Simulation summary

Si5GeN8 (Pm) (+3% biaxial strain in the (001) plane) was studied in DFT (r2SCAN) (remark: doubtful), where its energy relative to the unstrained cell equals 26.62 meV/atom. ordered Ge0.25Si0.75O2 (C2/m) (under biaxial strain of -0.5% in the (100) plane) was studied in SevenNet-0+D3(BJ) (machine-learned potential), where its energy relative to the unstrained cell equals 0.632 meV/atom and its mean in-plane stress, positive in tension equals -2.431 GPa.